Calculated properties

At the scalar-relativistic PBE0 level, an isolated neutral V–Hg atom pair (lowest-lying state found, classical elastic scattering, repulsive part of the interaction, vs. relative kinetic energy) (remark: not checked against measurements) shows a momentum-transfer cross section (at 100 eV) of 4.62 Å², a momentum-transfer cross section (at 300 eV) of 2.86 Å², a momentum-transfer cross section (at 1000 eV) of 1.60 Å² and a momentum-transfer cross section (at 3000 eV) of 0.865 Å².